Relaxed structures from a DFT study of V at the Σ5 (210)[001] symmetric tilt grain boundary in fcc Cu

They can include metastable forms and reference structures, such as a clean host or a free molecule. Learned potentials proposed many of the starting structures, and made any amorphous part.

A periodic cell (Cu179V, net moment 2.8 μB), relaxed in r2SCAN with the first 30 atoms held:
180
Lattice="10.727 0 0 3.5757 7.9954 0 0 0 24.6857" pbc="T T T"
Cu 2.682 3.903 0
Cu 6.257 3.903 0
Cu 9.833 3.903 0
Cu 4.47 7.901 0
Cu 8.045 7.901 0
Cu 11.621 7.901 0
Cu 4.47 2.358 1.133
Cu 8.045 2.358 1.133
Cu 11.621 2.358 1.133
Cu 6.257 6.355 1.133
Cu 9.833 6.355 1.133
Cu 13.409 6.355 1.133
Cu 2.682 0.771 1.672
Cu 6.257 0.771 1.672
Cu 9.833 0.771 1.672
Cu 4.47 4.769 1.672
Cu 8.045 4.769 1.672
Cu 11.621 4.769 1.672
Cu 2.682 0.771 23.013
Cu 6.257 0.771 23.013
Cu 9.833 0.771 23.013
Cu 4.47 4.769 23.013
Cu 8.045 4.769 23.013
Cu 11.621 4.769 23.013
Cu 4.47 2.358 23.553
Cu 8.045 2.358 23.553
Cu 11.621 2.358 23.553
Cu 6.257 6.355 23.553
Cu 9.833 6.355 23.553
Cu 13.409 6.355 23.553
Cu 2.681 3.194 2.56
Cu 6.259 3.196 2.561
Cu 9.833 3.194 2.563
Cu 4.468 7.191 2.56
Cu 8.046 7.193 2.562
Cu 11.621 7.191 2.56
Cu 0.891 1.547 3.399
Cu 8.047 1.549 3.399
Cu 4.47 1.55 3.398
Cu 2.679 5.544 3.4
Cu 6.259 5.546 3.402
Cu 9.832 5.546 3.401
Cu 4.469 3.958 4.153
Cu 8.048 3.957 4.158
Cu 11.617 3.956 4.155
Cu 6.253 7.955 4.15
Cu 9.838 7.955 4.153
Cu 13.406 7.953 4.153
Cu 9.832 2.35 4.969
Cu 2.676 2.354 4.959
Cu 6.261 2.353 4.961
Cu 4.466 6.347 4.962
Cu 11.62 6.346 4.964
Cu 8.048 6.35 4.965
Cu 0.886 0.74 5.775
Cu 4.47 0.741 5.759
Cu 8.049 0.739 5.779
Cu 2.676 4.735 5.779
Cu 6.26 4.735 5.776
Cu 9.834 4.733 5.784
Cu 4.468 3.137 6.548
Cu 6.252 7.128 6.543
Cu 8.051 3.13 6.562
Cu 11.612 3.131 6.562
Cu 9.839 7.128 6.55
Cu 13.405 7.13 6.553
Cu 2.683 1.525 7.345
Cu 6.255 1.524 7.35
Cu 9.828 1.52 7.383
Cu 4.469 5.515 7.362
Cu 8.048 5.51 7.363
Cu 11.614 5.515 7.372
Cu 8.044 7.905 8.136
Cu 2.671 3.911 8.179
Cu 6.266 3.911 8.177
Cu 9.83 3.901 8.22
Cu 4.469 7.917 8.168
Cu 11.617 7.909 8.183
Cu 4.469 2.34 8.918
Cu 8.04 2.321 8.949
Cu 11.621 2.324 8.946
Cu 6.26 6.322 8.914
Cu 9.824 6.317 8.927
Cu 13.411 6.318 8.915
Cu 2.721 0.682 9.718
Cu 6.209 0.673 9.729
Cu 9.833 0.665 9.784
Cu 4.476 4.683 9.763
Cu 8.043 4.689 9.783
Cu 11.611 4.688 9.791
Cu 4.486 7.102 10.633
Cu 8.03 7.131 10.645
Cu 2.673 3.142 10.672
Cu 6.267 3.135 10.678
Cu 11.614 7.086 10.659
V 9.825 3.035 10.939
Cu 1.01 1.443 11.181
Cu 7.928 1.425 11.182
Cu 4.462 1.556 11.194
Cu 2.704 5.553 11.194
Cu 6.251 5.552 11.202
Cu 9.811 5.571 11.212
Cu 2.721 0.02 12.348
Cu 6.196 0.03 12.35
Cu 9.843 0.113 12.318
Cu 4.47 4.055 12.34
Cu 7.964 4.147 12.397
Cu 11.693 4.161 12.388
Cu 0.885 1.729 13.425
Cu 8.054 1.721 13.425
Cu 4.46 1.655 13.463
Cu 2.716 5.702 13.464
Cu 6.215 5.677 13.479
Cu 9.832 5.675 13.476
Cu 2.699 3.272 14.038
Cu 6.23 3.256 14.042
Cu 9.833 3.291 13.991
Cu 4.466 7.299 14.024
Cu 11.629 7.274 13.995
Cu 8.032 7.241 14.056
Cu 2.666 0.835 14.892
Cu 6.268 0.821 14.882
Cu 9.829 0.844 14.881
Cu 4.462 4.827 14.922
Cu 8.027 4.824 14.913
Cu 11.637 4.838 14.905
Cu 4.466 2.449 15.743
Cu 8.044 2.457 15.728
Cu 11.616 2.463 15.729
Cu 9.838 6.455 15.744
Cu 13.41 6.468 15.741
Cu 6.243 6.46 15.754
Cu 0.886 0.045 16.498
Cu 4.467 0.037 16.497
Cu 8.048 0.038 16.488
Cu 2.68 4.033 16.506
Cu 6.252 4.031 16.508
Cu 9.832 4.034 16.489
Cu 2.676 1.629 17.307
Cu 6.259 1.625 17.301
Cu 9.83 1.632 17.3
Cu 4.463 5.63 17.318
Cu 8.044 5.628 17.31
Cu 11.623 5.627 17.31
Cu 4.468 3.224 18.125
Cu 8.045 3.225 18.119
Cu 11.618 3.226 18.122
Cu 6.254 7.228 18.127
Cu 9.835 7.225 18.122
Cu 13.405 7.227 18.126
Cu 0.89 0.819 18.9
Cu 4.47 0.818 18.899
Cu 8.045 0.819 18.897
Cu 2.679 4.814 18.904
Cu 6.257 4.817 18.901
Cu 9.832 4.815 18.897
Cu 2.68 2.415 19.715
Cu 6.258 2.415 19.712
Cu 9.832 2.415 19.713
Cu 4.468 6.415 19.719
Cu 8.046 6.415 19.714
Cu 11.62 6.413 19.717
Cu 2.682 0.011 20.529
Cu 6.258 0.01 20.527
Cu 9.831 0.009 20.529
Cu 4.47 4.006 20.528
Cu 8.046 4.007 20.525
Cu 11.619 4.006 20.528
Cu 0.892 1.583 21.281
Cu 4.471 1.583 21.28
Cu 8.045 1.584 21.28
Cu 2.681 5.58 21.281
Cu 6.259 5.582 21.28
Cu 9.832 5.581 21.28
Cu 2.682 3.214 22.123
Cu 6.258 3.214 22.122
Cu 9.832 3.215 22.123
Cu 4.47 7.213 22.125
Cu 8.046 7.212 22.123
Cu 11.62 7.213 22.125

A periodic cell (Cu179V, net moment 2.5 μB), relaxed in r2SCAN with the first 30 atoms held:
180
Lattice="10.727 0 0 3.5757 7.9954 0 0 0 24.6857" pbc="T T T"
Cu 2.682 3.903 0
Cu 6.257 3.903 0
Cu 9.833 3.903 0
Cu 4.47 7.901 0
Cu 8.045 7.901 0
Cu 11.621 7.901 0
Cu 4.47 2.358 1.133
Cu 8.045 2.358 1.133
Cu 11.621 2.358 1.133
Cu 6.257 6.355 1.133
Cu 9.833 6.355 1.133
Cu 13.409 6.355 1.133
Cu 2.682 0.771 1.672
Cu 6.257 0.771 1.672
Cu 9.833 0.771 1.672
Cu 4.47 4.769 1.672
Cu 8.045 4.769 1.672
Cu 11.621 4.769 1.672
Cu 2.682 0.771 23.013
Cu 6.257 0.771 23.013
Cu 9.833 0.771 23.013
Cu 4.47 4.769 23.013
Cu 8.045 4.769 23.013
Cu 11.621 4.769 23.013
Cu 4.47 2.358 23.553
Cu 8.045 2.358 23.553
Cu 11.621 2.358 23.553
Cu 6.257 6.355 23.553
Cu 9.833 6.355 23.553
Cu 13.409 6.355 23.553
Cu 2.684 3.202 2.558
Cu 6.257 3.202 2.558
Cu 9.831 3.2 2.559
Cu 4.469 7.201 2.562
Cu 8.042 7.198 2.557
Cu 11.625 7.197 2.559
Cu 0.894 1.561 3.402
Cu 4.471 1.561 3.399
Cu 8.043 1.558 3.4
Cu 2.684 5.559 3.401
Cu 6.256 5.562 3.401
Cu 9.831 5.558 3.4
Cu 8.04 3.975 4.149
Cu 11.62 3.979 4.136
Cu 9.832 7.966 4.143
Cu 4.473 3.976 4.153
Cu 6.256 7.976 4.157
Cu 13.409 7.972 4.158
Cu 2.687 2.377 4.958
Cu 6.258 2.375 4.964
Cu 9.824 2.375 4.957
Cu 4.471 6.376 4.966
Cu 8.044 6.37 4.963
Cu 11.618 6.368 4.966
Cu 0.889 0.776 5.786
Cu 4.488 0.761 5.767
Cu 8.027 0.757 5.77
Cu 2.686 4.77 5.771
Cu 6.259 4.766 5.778
Cu 9.825 4.766 5.77
Cu 11.619 3.179 6.523
Cu 6.262 7.172 6.549
Cu 4.476 3.163 6.551
Cu 8.037 3.167 6.554
Cu 9.832 7.162 6.561
Cu 13.402 7.159 6.556
Cu 2.704 1.556 7.348
Cu 9.808 1.553 7.349
Cu 6.256 1.563 7.379
Cu 4.485 5.558 7.36
Cu 8.033 5.57 7.366
Cu 11.615 5.552 7.375
Cu 2.703 3.986 8.166
Cu 6.258 3.959 8.188
Cu 9.806 3.986 8.167
Cu 4.471 7.937 8.172
Cu 8.045 7.959 8.185
Cu 11.615 7.955 8.188
Cu 4.453 2.384 8.941
Cu 8.059 2.382 8.942
V 11.618 2.385 8.947
Cu 6.261 6.373 8.939
Cu 9.824 6.388 8.947
Cu 13.409 6.38 8.937
Cu 2.693 0.728 9.793
Cu 9.817 0.724 9.796
Cu 6.253 0.754 9.784
Cu 4.466 4.745 9.784
Cu 8.043 4.745 9.785
Cu 11.618 4.785 9.788
Cu 2.68 3.19 10.697
Cu 6.253 3.184 10.666
Cu 9.831 3.184 10.698
Cu 4.474 7.176 10.66
Cu 8.051 7.175 10.683
Cu 11.602 7.189 10.693
Cu 4.467 1.6 11.217
Cu 8.04 1.608 11.22
Cu 2.684 5.606 11.216
Cu 6.255 5.591 11.216
Cu 9.824 5.585 11.222
Cu 0.892 1.558 11.259
Cu 2.686 0.048 12.359
Cu 9.825 0.048 12.359
Cu 6.251 0.057 12.351
Cu 11.623 4.041 12.351
Cu 4.479 4.062 12.357
Cu 8.025 4.056 12.36
Cu 0.892 1.611 13.518
Cu 4.472 1.611 13.483
Cu 8.036 1.607 13.485
Cu 2.679 5.604 13.482
Cu 6.255 5.616 13.485
Cu 9.831 5.602 13.484
Cu 2.687 3.197 14.028
Cu 6.253 3.201 14.036
Cu 9.824 3.195 14.029
Cu 4.464 7.198 14.025
Cu 8.049 7.196 14.029
Cu 11.614 7.191 14.024
Cu 2.687 0.763 14.917
Cu 6.255 0.763 14.917
Cu 9.823 0.761 14.916
Cu 4.469 4.765 14.916
Cu 8.039 4.763 14.915
Cu 11.619 4.755 14.908
Cu 4.468 2.402 15.757
Cu 8.041 2.402 15.757
Cu 11.619 2.406 15.768
Cu 6.255 6.401 15.756
Cu 9.831 6.397 15.753
Cu 13.406 6.397 15.753
Cu 2.682 3.981 16.509
Cu 6.255 3.982 16.512
Cu 9.829 3.983 16.507
Cu 4.468 7.98 16.507
Cu 8.045 7.978 16.51
Cu 11.618 7.976 16.508
Cu 2.681 1.581 17.321
Cu 6.257 1.581 17.32
Cu 9.83 1.581 17.318
Cu 4.468 5.58 17.32
Cu 8.043 5.579 17.32
Cu 11.62 5.577 17.315
Cu 4.469 3.186 18.135
Cu 8.044 3.186 18.134
Cu 11.619 3.187 18.136
Cu 6.256 7.183 18.134
Cu 9.832 7.182 18.132
Cu 13.407 7.183 18.132
Cu 0.893 0.783 18.907
Cu 4.469 0.783 18.908
Cu 8.044 0.783 18.907
Cu 2.681 4.782 18.908
Cu 6.257 4.782 18.909
Cu 9.832 4.78 18.908
Cu 2.681 2.388 19.722
Cu 6.257 2.388 19.722
Cu 9.832 2.387 19.722
Cu 4.469 6.386 19.722
Cu 8.045 6.385 19.722
Cu 11.619 6.384 19.72
Cu 4.469 3.986 20.533
Cu 8.045 3.986 20.534
Cu 11.621 3.986 20.533
Cu 6.257 7.984 20.533
Cu 9.833 7.984 20.532
Cu 13.408 7.983 20.532
Cu 0.894 1.567 21.285
Cu 4.469 1.568 21.285
Cu 8.046 1.567 21.284
Cu 2.681 5.566 21.284
Cu 6.258 5.565 21.285
Cu 9.833 5.565 21.284
Cu 2.682 3.207 22.126
Cu 6.258 3.206 22.126
Cu 9.833 3.206 22.126
Cu 4.47 7.204 22.126
Cu 8.046 7.204 22.126
Cu 11.62 7.203 22.124

A periodic cell (Cu179V, net moment 2.4 μB), relaxed in r2SCAN with the first 30 atoms held:
180
Lattice="10.727 0 0 3.5757 7.9954 0 0 0 24.6857" pbc="T T T"
Cu 2.682 3.903 0
Cu 6.257 3.903 0
Cu 9.833 3.903 0
Cu 4.47 7.901 0
Cu 8.045 7.901 0
Cu 11.621 7.901 0
Cu 4.47 2.358 1.133
Cu 8.045 2.358 1.133
Cu 11.621 2.358 1.133
Cu 6.257 6.355 1.133
Cu 9.833 6.355 1.133
Cu 13.409 6.355 1.133
Cu 2.682 0.771 1.672
Cu 6.257 0.771 1.672
Cu 9.833 0.771 1.672
Cu 4.47 4.769 1.672
Cu 8.045 4.769 1.672
Cu 11.621 4.769 1.672
Cu 2.682 0.771 23.013
Cu 6.257 0.771 23.013
Cu 9.833 0.771 23.013
Cu 4.47 4.769 23.013
Cu 8.045 4.769 23.013
Cu 11.621 4.769 23.013
Cu 4.47 2.358 23.553
Cu 8.045 2.358 23.553
Cu 11.621 2.358 23.553
Cu 6.257 6.355 23.553
Cu 9.833 6.355 23.553
Cu 13.409 6.355 23.553
Cu 2.681 3.207 2.555
Cu 6.257 3.207 2.56
Cu 9.834 3.206 2.559
Cu 4.469 7.204 2.56
Cu 8.045 7.202 2.561
Cu 11.622 7.203 2.559
Cu 0.893 1.566 3.401
Cu 4.469 1.567 3.4
Cu 8.045 1.567 3.4
Cu 2.686 5.563 3.402
Cu 6.254 5.566 3.403
Cu 9.831 5.564 3.4
Cu 4.468 3.981 4.155
Cu 8.043 3.986 4.151
Cu 11.622 3.983 4.154
Cu 6.257 7.981 4.157
Cu 9.833 7.981 4.152
Cu 13.407 7.98 4.154
Cu 2.681 2.386 4.956
Cu 6.257 2.386 4.963
Cu 9.831 2.387 4.961
Cu 4.468 6.383 4.97
Cu 8.043 6.384 4.966
Cu 11.622 6.379 4.957
Cu 0.888 0.781 5.776
Cu 4.471 0.781 5.775
Cu 8.045 0.782 5.774
Cu 2.68 4.773 5.784
Cu 6.254 4.781 5.779
Cu 9.834 4.776 5.774
Cu 8.044 3.184 6.55
Cu 9.846 7.174 6.545
Cu 13.397 7.173 6.549
Cu 4.469 3.181 6.555
Cu 11.619 3.179 6.555
Cu 6.251 7.185 6.562
Cu 2.682 1.581 7.361
Cu 6.259 1.577 7.362
Cu 9.827 1.579 7.364
Cu 4.459 5.567 7.374
Cu 8.049 5.584 7.358
Cu 11.623 5.572 7.369
Cu 2.68 3.963 8.197
Cu 6.266 3.981 8.169
Cu 9.822 3.989 8.168
Cu 4.449 7.969 8.172
Cu 8.063 7.971 8.171
Cu 11.619 7.981 8.176
Cu 4.49 2.416 8.943
Cu 8.043 2.409 8.933
Cu 11.597 2.404 8.939
Cu 6.253 6.376 8.922
Cu 9.839 6.396 8.939
Cu 13.4 6.391 8.94
V 2.683 0.764 9.83
Cu 6.259 0.775 9.772
Cu 9.822 0.766 9.775
Cu 4.462 4.773 9.794
Cu 8.049 4.787 9.774
Cu 11.617 4.757 9.77
Cu 9.808 3.22 10.644
Cu 2.678 3.211 10.702
Cu 6.278 3.247 10.653
Cu 4.422 7.194 10.701
Cu 8.094 7.202 10.701
Cu 11.612 7.208 10.653
Cu 0.828 1.644 11.248
Cu 8.037 1.621 11.213
Cu 4.535 1.657 11.25
Cu 2.64 5.612 11.225
Cu 9.861 5.6 11.222
Cu 6.262 5.666 11.21
Cu 4.474 4.078 12.345
Cu 8.044 4.059 12.342
Cu 6.274 0.049 12.363
Cu 2.682 0.065 12.378
Cu 9.809 0.055 12.363
Cu 11.609 4.04 12.359
Cu 0.902 1.579 13.506
Cu 4.456 1.579 13.505
Cu 8.043 1.591 13.481
Cu 2.677 5.588 13.487
Cu 6.26 5.581 13.48
Cu 9.829 5.587 13.486
Cu 2.683 3.179 14.026
Cu 6.251 3.172 14.008
Cu 9.831 3.17 14.018
Cu 4.468 7.168 14.033
Cu 8.044 7.169 14.035
Cu 11.617 7.174 14.037
Cu 2.679 0.741 14.942
Cu 6.258 0.747 14.918
Cu 9.828 0.743 14.918
Cu 4.469 4.738 14.912
Cu 8.043 4.734 14.911
Cu 11.617 4.737 14.915
Cu 4.469 2.386 15.762
Cu 8.041 2.382 15.753
Cu 11.618 2.384 15.763
Cu 6.255 6.377 15.752
Cu 9.832 6.38 15.755
Cu 13.405 6.379 15.757
Cu 2.68 3.964 16.508
Cu 6.257 3.963 16.504
Cu 9.829 3.964 16.506
Cu 4.463 7.96 16.514
Cu 8.048 7.961 16.512
Cu 11.619 7.963 16.512
Cu 2.681 1.569 17.328
Cu 6.256 1.567 17.323
Cu 9.829 1.568 17.32
Cu 4.468 5.562 17.318
Cu 8.044 5.564 17.317
Cu 11.619 5.563 17.32
Cu 4.47 3.174 18.135
Cu 8.043 3.173 18.132
Cu 11.618 3.174 18.134
Cu 6.256 7.17 18.13
Cu 9.833 7.169 18.134
Cu 13.406 7.17 18.135
Cu 0.892 0.772 18.909
Cu 4.469 0.771 18.91
Cu 8.044 0.772 18.91
Cu 2.681 4.769 18.908
Cu 6.257 4.769 18.907
Cu 9.831 4.769 18.908
Cu 2.681 2.38 19.725
Cu 6.258 2.378 19.723
Cu 9.831 2.378 19.722
Cu 4.47 6.376 19.721
Cu 8.044 6.375 19.721
Cu 11.619 6.375 19.723
Cu 4.47 3.979 20.533
Cu 8.045 3.978 20.532
Cu 11.62 3.978 20.534
Cu 6.257 7.976 20.532
Cu 9.832 7.976 20.532
Cu 13.408 7.975 20.533
Cu 0.893 1.562 21.285
Cu 4.47 1.562 21.285
Cu 8.045 1.562 21.286
Cu 2.682 5.559 21.285
Cu 6.258 5.56 21.284
Cu 9.832 5.559 21.285
Cu 2.682 3.203 22.126
Cu 6.258 3.203 22.125
Cu 9.832 3.202 22.126
Cu 4.47 7.2 22.125
Cu 8.045 7.2 22.125
Cu 11.621 7.2 22.125

A periodic cell (Cu179V, net moment 3 μB), relaxed in r2SCAN with the first 30 atoms held:
180
Lattice="10.727 0 0 3.5757 7.9954 0 0 0 24.6857" pbc="T T T"
Cu 2.682 3.903 0
Cu 6.257 3.903 0
Cu 9.833 3.903 0
Cu 4.47 7.901 0
Cu 8.045 7.901 0
Cu 11.621 7.901 0
Cu 4.47 2.358 1.133
Cu 8.045 2.358 1.133
Cu 11.621 2.358 1.133
Cu 6.257 6.355 1.133
Cu 9.833 6.355 1.133
Cu 13.409 6.355 1.133
Cu 2.682 0.771 1.672
Cu 6.257 0.771 1.672
Cu 9.833 0.771 1.672
Cu 4.47 4.769 1.672
Cu 8.045 4.769 1.672
Cu 11.621 4.769 1.672
Cu 2.682 0.771 23.013
Cu 6.257 0.771 23.013
Cu 9.833 0.771 23.013
Cu 4.47 4.769 23.013
Cu 8.045 4.769 23.013
Cu 11.621 4.769 23.013
Cu 4.47 2.358 23.553
Cu 8.045 2.358 23.553
Cu 11.621 2.358 23.553
Cu 6.257 6.355 23.553
Cu 9.833 6.355 23.553
Cu 13.409 6.355 23.553
Cu 2.682 3.205 2.557
Cu 6.257 3.205 2.558
Cu 9.833 3.205 2.558
Cu 4.47 7.201 2.559
Cu 8.045 7.201 2.559
Cu 11.621 7.201 2.558
Cu 0.893 1.563 3.398
Cu 4.47 1.564 3.399
Cu 8.044 1.564 3.399
Cu 2.681 5.561 3.401
Cu 6.256 5.562 3.401
Cu 9.833 5.562 3.4
Cu 4.469 3.979 4.152
Cu 8.043 3.98 4.15
Cu 11.621 3.979 4.152
Cu 6.256 7.977 4.152
Cu 9.833 7.977 4.151
Cu 13.408 7.977 4.151
Cu 2.681 2.381 4.955
Cu 6.257 2.382 4.96
Cu 9.832 2.381 4.959
Cu 4.467 6.377 4.963
Cu 8.044 6.377 4.963
Cu 11.622 6.376 4.962
Cu 0.89 0.774 5.77
Cu 4.471 0.776 5.77
Cu 8.045 0.775 5.771
Cu 2.684 4.768 5.778
Cu 6.254 4.773 5.777
Cu 9.831 4.77 5.774
Cu 8.043 3.178 6.549
Cu 11.621 3.172 6.55
Cu 9.835 7.171 6.547
Cu 13.405 7.169 6.549
Cu 4.468 3.173 6.552
Cu 6.255 7.173 6.551
Cu 2.68 1.572 7.352
Cu 6.261 1.572 7.36
Cu 9.827 1.572 7.358
Cu 4.466 5.565 7.371
Cu 8.044 5.57 7.365
Cu 11.621 5.557 7.359
Cu 2.679 3.959 8.187
Cu 6.256 3.973 8.174
Cu 9.833 3.967 8.172
Cu 4.458 7.97 8.159
Cu 8.05 7.97 8.159
Cu 11.622 7.961 8.166
Cu 4.473 2.384 8.926
Cu 8.045 2.388 8.929
Cu 11.613 2.385 8.928
Cu 6.249 6.393 8.929
Cu 9.851 6.375 8.921
Cu 13.393 6.37 8.926
Cu 2.678 0.767 9.749
Cu 6.275 0.743 9.755
Cu 9.812 0.746 9.756
Cu 4.465 4.731 9.778
Cu 11.62 4.734 9.783
Cu 8.044 4.761 9.759
Cu 6.283 3.191 10.636
Cu 9.803 3.195 10.647
Cu 4.441 7.176 10.597
Cu 8.065 7.183 10.599
Cu 2.679 3.154 10.706
Cu 11.623 7.172 10.674
Cu 0.841 1.603 11.196
Cu 4.517 1.606 11.196
Cu 8.043 1.585 11.21
Cu 2.685 5.575 11.207
Cu 6.255 5.599 11.201
Cu 9.824 5.594 11.207
Cu 6.231 0.029 12.341
Cu 9.857 0.024 12.343
V 2.675 0.097 12.343
Cu 4.498 4.032 12.342
Cu 8.034 4.046 12.342
Cu 11.594 4.042 12.342
Cu 0.842 1.608 13.489
Cu 4.516 1.609 13.489
Cu 8.042 1.589 13.475
Cu 2.685 5.58 13.476
Cu 6.254 5.601 13.483
Cu 9.825 5.597 13.478
Cu 2.679 3.158 13.979
Cu 6.282 3.193 14.049
Cu 9.803 3.199 14.037
Cu 11.622 7.176 14.009
Cu 4.441 7.179 14.087
Cu 8.064 7.185 14.084
Cu 6.274 0.746 14.93
Cu 9.812 0.75 14.929
Cu 2.678 0.77 14.937
Cu 4.463 4.734 14.908
Cu 11.62 4.738 14.901
Cu 8.044 4.765 14.925
Cu 4.472 2.389 15.759
Cu 8.044 2.392 15.755
Cu 11.612 2.39 15.757
Cu 6.249 6.396 15.755
Cu 9.85 6.379 15.764
Cu 13.392 6.374 15.758
Cu 2.677 3.961 16.498
Cu 6.256 3.974 16.51
Cu 9.832 3.969 16.511
Cu 4.458 7.973 16.525
Cu 8.05 7.972 16.525
Cu 11.621 7.963 16.518
Cu 2.679 1.574 17.333
Cu 6.261 1.574 17.325
Cu 9.826 1.575 17.327
Cu 4.465 5.568 17.314
Cu 8.044 5.573 17.32
Cu 11.621 5.559 17.325
Cu 4.468 3.176 18.133
Cu 8.043 3.18 18.136
Cu 11.62 3.174 18.136
Cu 6.254 7.176 18.134
Cu 9.835 7.174 18.138
Cu 13.405 7.171 18.136
Cu 0.89 0.776 18.915
Cu 4.47 0.777 18.915
Cu 8.045 0.776 18.913
Cu 2.684 4.769 18.907
Cu 6.254 4.775 18.907
Cu 9.831 4.772 18.91
Cu 2.681 2.382 19.73
Cu 6.258 2.383 19.724
Cu 9.831 2.382 19.726
Cu 4.467 6.378 19.721
Cu 8.044 6.378 19.722
Cu 11.621 6.377 19.724
Cu 4.47 3.98 20.534
Cu 8.044 3.981 20.535
Cu 11.621 3.98 20.534
Cu 6.257 7.978 20.534
Cu 9.833 7.978 20.534
Cu 13.408 7.977 20.535
Cu 0.894 1.563 21.288
Cu 4.471 1.564 21.287
Cu 8.045 1.564 21.287
Cu 2.682 5.561 21.285
Cu 6.257 5.562 21.284
Cu 9.834 5.562 21.285
Cu 2.682 3.205 22.128
Cu 6.257 3.204 22.127
Cu 9.833 3.205 22.127
Cu 4.469 7.201 22.126
Cu 8.045 7.201 22.126
Cu 11.621 7.201 22.127

A periodic cell (Cu179V, net moment 2.6 μB), relaxed in r2SCAN with the first 30 atoms held:
180
Lattice="10.727 0 0 3.5757 7.9954 0 0 0 24.6857" pbc="T T T"
Cu 2.682 3.903 0
Cu 6.257 3.903 0
Cu 9.833 3.903 0
Cu 4.47 7.901 0
Cu 8.045 7.901 0
Cu 11.621 7.901 0
Cu 4.47 2.358 1.133
Cu 8.045 2.358 1.133
Cu 11.621 2.358 1.133
Cu 6.257 6.355 1.133
Cu 9.833 6.355 1.133
Cu 13.409 6.355 1.133
Cu 2.682 0.771 1.672
Cu 6.257 0.771 1.672
Cu 9.833 0.771 1.672
Cu 4.47 4.769 1.672
Cu 8.045 4.769 1.672
Cu 11.621 4.769 1.672
Cu 2.682 0.771 23.013
Cu 6.257 0.771 23.013
Cu 9.833 0.771 23.013
Cu 4.47 4.769 23.013
Cu 8.045 4.769 23.013
Cu 11.621 4.769 23.013
Cu 4.47 2.358 23.553
Cu 8.045 2.358 23.553
Cu 11.621 2.358 23.553
Cu 6.257 6.355 23.553
Cu 9.833 6.355 23.553
Cu 13.409 6.355 23.553
Cu 2.683 3.212 2.561
Cu 6.257 3.212 2.561
Cu 9.833 3.211 2.56
Cu 4.469 7.211 2.56
Cu 8.046 7.211 2.559
Cu 11.62 7.21 2.56
Cu 0.893 1.579 3.403
Cu 4.47 1.579 3.404
Cu 8.045 1.579 3.404
Cu 2.683 5.577 3.403
Cu 6.256 5.578 3.401
Cu 9.833 5.578 3.403
Cu 11.619 4.001 4.15
Cu 2.682 0.003 4.155
Cu 6.258 0.003 4.156
Cu 9.831 0.003 4.155
Cu 4.47 4.001 4.155
Cu 8.045 4.001 4.154
Cu 2.682 2.408 4.966
Cu 6.258 2.406 4.968
Cu 9.831 2.406 4.968
Cu 4.468 6.408 4.965
Cu 8.043 6.406 4.963
Cu 11.624 6.404 4.967
Cu 0.892 0.809 5.782
Cu 4.47 0.808 5.782
Cu 8.044 0.805 5.785
Cu 2.681 4.805 5.779
Cu 6.256 4.808 5.776
Cu 9.832 4.807 5.779
Cu 11.619 3.216 6.547
Cu 4.472 3.213 6.556
Cu 8.043 3.213 6.555
Cu 6.255 7.216 6.558
Cu 9.833 7.208 6.553
Cu 13.409 7.212 6.561
Cu 2.681 1.618 7.371
Cu 6.259 1.61 7.376
Cu 9.828 1.615 7.374
Cu 4.471 5.618 7.366
Cu 8.041 5.615 7.366
Cu 11.62 5.611 7.376
Cu 0.889 0.032 8.187
Cu 4.475 0.021 8.178
Cu 8.04 0.014 8.188
Cu 2.685 4.026 8.171
Cu 6.258 4.018 8.172
Cu 9.826 4.023 8.171
Cu 4.479 2.436 8.936
Cu 8.034 2.436 8.939
Cu 11.618 2.448 8.935
Cu 9.83 6.437 8.939
Cu 13.41 6.439 8.941
Cu 6.254 6.455 8.936
Cu 2.672 0.829 9.786
Cu 6.255 0.801 9.798
Cu 9.841 0.815 9.793
Cu 4.498 4.821 9.758
Cu 8.013 4.827 9.763
Cu 11.62 4.804 9.793
Cu 2.731 3.296 10.62
Cu 9.781 3.294 10.618
Cu 6.256 3.232 10.663
Cu 8.021 7.248 10.653
Cu 11.625 7.233 10.668
Cu 4.483 7.261 10.662
Cu 4.447 1.657 11.224
Cu 8.064 1.65 11.222
Cu 6.248 5.649 11.229
Cu 2.718 5.673 11.221
Cu 9.799 5.68 11.217
V 0.893 1.772 11.363
Cu 6.245 0.064 12.344
Cu 8.041 4.047 12.338
Cu 4.474 4.051 12.347
Cu 11.612 4.209 12.321
Cu 2.694 0.014 12.379
Cu 9.825 0.011 12.375
Cu 8.05 1.543 13.488
Cu 4.461 1.552 13.49
Cu 2.676 5.539 13.494
Cu 6.281 5.517 13.496
Cu 9.808 5.549 13.486
Cu 0.888 1.41 13.635
Cu 2.624 3.11 13.948
Cu 9.878 3.111 13.946
Cu 6.26 3.121 14.015
Cu 4.481 7.062 14.041
Cu 8.051 7.13 14.039
Cu 11.597 7.119 14.016
Cu 6.255 0.705 14.918
Cu 4.461 4.669 14.907
Cu 8.06 4.674 14.917
Cu 11.608 4.701 14.917
Cu 2.72 0.686 14.957
Cu 9.787 0.678 14.952
Cu 4.465 2.343 15.758
Cu 8.046 2.341 15.756
Cu 11.615 2.359 15.794
Cu 6.264 6.324 15.762
Cu 9.828 6.333 15.762
Cu 13.401 6.327 15.762
Cu 2.679 3.922 16.501
Cu 6.257 3.921 16.507
Cu 9.829 3.921 16.509
Cu 4.468 7.925 16.501
Cu 8.058 7.919 16.525
Cu 11.603 7.916 16.52
Cu 2.683 1.533 17.331
Cu 6.257 1.535 17.326
Cu 9.826 1.531 17.331
Cu 4.469 5.528 17.315
Cu 8.044 5.524 17.325
Cu 11.617 5.522 17.324
Cu 4.468 3.144 18.134
Cu 8.043 3.141 18.137
Cu 11.619 3.145 18.149
Cu 6.256 7.14 18.133
Cu 9.832 7.136 18.142
Cu 13.406 7.138 18.131
Cu 0.892 0.744 18.91
Cu 4.47 0.747 18.915
Cu 8.043 0.745 18.915
Cu 2.683 4.743 18.908
Cu 6.255 4.743 18.908
Cu 9.83 4.74 18.913
Cu 2.682 2.357 19.726
Cu 6.256 2.358 19.726
Cu 9.831 2.356 19.728
Cu 4.469 6.354 19.719
Cu 8.042 6.354 19.723
Cu 11.621 6.352 19.724
Cu 4.47 3.962 20.533
Cu 8.043 3.962 20.535
Cu 11.621 3.963 20.538
Cu 6.257 7.96 20.533
Cu 9.832 7.959 20.535
Cu 13.408 7.958 20.533
Cu 0.894 1.55 21.287
Cu 4.469 1.55 21.288
Cu 8.044 1.55 21.288
Cu 2.684 5.548 21.285
Cu 6.256 5.548 21.285
Cu 9.832 5.548 21.286
Cu 2.682 3.196 22.126
Cu 6.257 3.197 22.127
Cu 9.833 3.196 22.126
Cu 4.47 7.193 22.124
Cu 8.045 7.193 22.125
Cu 11.621 7.192 22.125
